DFT results

one additional Ar atom incorporated in an amorphous Ti35Si22N43 matrix, mean of the per-cell values by r²SCAN (remark: not checked against measurements; a most stable site has a host atom moved to another place, and a lower one may have been missed; leaves out a cell with no converged saddle; a learned potential made the glass) → ZPE correction to ED 0.00 eV